According to r²SCAN+rVV10, antimony at the zirconium position (Sb(Zr)) (next to 6 S) in Zr3S3Se2Te (space group P3m1, No. 156) (1/12 substitution) has a near-Fermi-level density of states (DOS, window half-width ≈ 0.4 eV) of 0.123 states/eV per atom.
At the DFT (PBEsol) level, a neutral vacant indium site (Va(In)) in Au2InGa2 (space group P6_3/mmc, No. 194) (30 atoms per supercell) shows a near-Fermi-level density of states (DOS, window half-width ≈ 0.4 eV) of 0.378 states/eV per atom.
At the r²SCAN+SOC level, sulfur at the carbon position (S(C)) in CV2 (space group P-3m1, No. 164) (1/9 substitution) shows a near-Fermi-level density of states (DOS, window half-width ≈ 0.4 eV) of 0.562 states/eV per atom.
According to LDA (VWN), a sheet of TaS2 has a near-Fermi-level density of states (DOS, window half-width ≈ 0.4 eV) of 0.482 states/eV per atom.
According to DFT (r2SCAN), rhodium at the silicon position (Rh(Si)) in TaSi2 (tantalum disilicide) (space group P3_112, No. 151) (1/18 substitution) has a near-Fermi-level density of states (DOS, window half-width ≈ 0.4 eV) of 0.337 states/eV per atom.
According to OFR2, Zr6NiGe2 (space group P-62m, No. 189) has a near-Fermi-level density of states (DOS, window half-width ≈ 0.4 eV) of 1.077 states/eV per atom.
At the HISS level, a neutral Pt vacancy (4-fold site) in SrPt2GaGe (space group P4/nmm) (30-atom cell) shows a near-Fermi-level density of states (DOS, window half-width ≈ 0.4 eV) of 0.430 states/eV per atom.
At the DFT (PBEsol) level, a neutral Cu vacancy (next to 2 Cu, 4 In and 6 Ni) in Ni5Cu3In4 (space group P2/m) (24-atom cell) shows a near-Fermi-level density of states (DOS, window half-width ≈ 0.4 eV) of 0.526 states/eV per atom.
According to vdW-DF, a neutral O vacancy (next to 1 Sc and 1 Ta) in K3ScTa2O9 (space group P-3m1) (30-atom cell) has a near-Fermi-level density of states (DOS, window half-width ≈ 0.4 eV) of 0.375 states/eV per atom.
According to OFR2, Sb substituting for Pt in Pt2Si (space group I4/mmm) (6.25% Sb) has a near-Fermi-level density of states (DOS, window half-width ≈ 0.4 eV) of 0.371 states/eV per atom.
According to hybrid DFT (HSE06), TiMoB4 (space group P6/mmm) has a near-Fermi-level density of states (DOS, window half-width ≈ 0.4 eV) of 0.288 states/eV per atom.
According to r²SCAN-L, carbon at the boron position (C(B)) in Y2Ir4RhB4 (space group Fmmm, No. 69) (25% C-doped) (remark: doubtful: the average over energy may be far from the value at the Fermi level itself, and can even change the other way) has a near-Fermi-level density of states (DOS, window half-width ≈ 0.4 eV) of 0.334 states/eV per atom.
At the DFT (PBEsol) level, Pt6Cu5As (space group Immm, No. 71) shows a near-Fermi-level density of states (DOS, window half-width ≈ 0.4 eV) of 0.483 states/eV per atom, a G_H of 66.29 GPa, a Hill-averaged Young's modulus of 180.7 GPa, a Poisson's ratio (Voigt–Reuss–Hill average) of 0.363, a longitudinal sound speed in the polycrystalline material of 4.388 km s⁻¹ and a polycrystalline shear wave velocity of 2.037 km s⁻¹.
At the HSE06+D3(BJ) level, P substituting for Se (site 3 of 5) in Hf4Se5Te3 (space group P3m1) (1 in 15) (remark: doubtful: the average over energy may be far from the value at the Fermi level itself, and can even change the other way) shows a near-Fermi-level density of states (DOS, window half-width ≈ 0.4 eV) of 0.085 states/eV per atom.
At the DFT (r2SCAN) level, cobalt at the rhodium position (Co(Rh)) in Cr2Rh (space group Fd-3m, No. 227) (1/8 substitution) shows a near-Fermi-level density of states (DOS, window half-width ≈ 0.4 eV) of 0.817 states/eV per atom.
At the hybrid DFT (HSE06) level, tellurium at the boron position (Te(B)) in hexagonal vanadium diboride (2.08% Te-doped) shows a near-Fermi-level density of states (DOS, window half-width ≈ 0.4 eV) of 0.310 states/eV per atom.
At the OFR2 level, Au4Sn2Sb (space group P2_1/m, No. 11) shows a near-Fermi-level density of states (DOS, window half-width ≈ 0.4 eV) of 0.421 states/eV per atom.
According to r²SCAN+SOC, aluminum at the indium position (Al(In)) in Sr8MgIn2 (space group Immm, No. 71) (1/6 substitution) has a near-Fermi-level density of states (DOS, window half-width ≈ 0.4 eV) of 0.799 states/eV per atom.
At the DFT (r2SCAN) level, Ni substituting for Fe in V2MoFe (space group P4/mmm) (1 in 8) (remark: doubtful: the cells may be in different spin or electronic states, so their differences needn't come from the stated change) shows a near-Fermi-level density of states (DOS, window half-width ≈ 0.4 eV) of 0.685 states/eV per atom, a spin polarization P close to the Fermi level of 3.07 %, a M_tot per cell of 2.317 Bohr magnetons and a largest single-site spin moment (m_max) of 2.418 Bohr magnetons.
At the hybrid DFT (HSE06) level, a neutral vacant sulfur site (Va(S)) in Y6As3TeS2 (space group C2/m, No. 12) (36 atoms per supercell) shows a near-Fermi-level density of states (DOS, window half-width ≈ 0.4 eV) of 0.301 states/eV per atom.
According to r²SCAN+SOC, the neutral carbon self-interstitial (C(i)) in ScTi2InC (space group P4/mmm, No. 123) (30 atoms per supercell) has a near-Fermi-level density of states (DOS, window half-width ≈ 0.4 eV) of 0.575 states/eV per atom.
At the DFT (r2SCAN) level, In substituting for Pd in Ta2PdS6 (space group C2/m) (1 in 5) shows a near-Fermi-level density of states (DOS, window half-width ≈ 0.4 eV) of 0.105 states/eV per atom.
According to DFT (PBEsol), hafnium at the aluminum position (Hf(Al)) (11-fold site) in Cu2Al3 (space group P-3m1, No. 164) (1/27 substitution) has a near-Fermi-level density of states (DOS, window half-width ≈ 0.4 eV) of 0.298 states/eV per atom.
According to OFR2, Ta2W4PS9Se2 (space group P1, No. 1) (small pair separation) has a near-Fermi-level density of states (DOS, window half-width ≈ 0.4 eV) of 0.304 states/eV per atom.
According to DFT-LDA, modified-fluorite ruthenia has a near-Fermi-level density of states (DOS, window half-width ≈ 0.4 eV) of 0.547 states/eV per atom.
According to hybrid DFT (HSE06), AlSnS2 (space group R-3m, No. 166) has a near-Fermi-level density of states (DOS, window half-width ≈ 0.4 eV) of 0.151 states/eV per atom.
According to hybrid DFT (HSE06), a neutral Ge vacancy (site 1 of 3) in La2Pd3RuGe4 (space group P-4m2) (30-atom cell) has a near-Fermi-level density of states (DOS, window half-width ≈ 0.4 eV) of 0.379 states/eV per atom.
According to HSE12, a neutral Ca-on-Bi antisite in CaIn2Bi (space group P4/mmm) (32-atom cell) has a near-Fermi-level density of states (DOS, window half-width ≈ 0.4 eV) of 0.365 states/eV per atom.
At the AM05 level, ZrNbSi2As2 (space group P4mm, No. 99) shows a near-Fermi-level density of states (DOS, window half-width ≈ 0.4 eV) of 0.284 states/eV per atom.
At the BEEF-vdW level, neutral antisite bismuth on the zirconium sublattice (Bi(Zr)) in ZrBi (space group P2_13, No. 198) (32 atoms per supercell) shows a near-Fermi-level density of states (DOS, window half-width ≈ 0.4 eV) of 0.543 states/eV per atom.
At the PBEsol+U level, ordered Hf0.75Ti0.25N (space group P4/mmm, No. 123) shows a near-Fermi-level density of states (DOS, window half-width ≈ 0.4 eV) of 0.355 states/eV per atom.
At the HISS level, phosphorus at the nitrogen position (P(N)) (next to 1 Cr) in LaZr2CrN4 (space group P2_1/m, No. 11) (1/16 substitution) shows a near-Fermi-level density of states (DOS, window half-width ≈ 0.4 eV) of 0.135 states/eV per atom, a spin polarization P close to the Fermi level of -38.79 %, a M_tot per cell of 14.89 Bohr magnetons and a largest single-site spin moment (m_max) of 3.215 Bohr magnetons.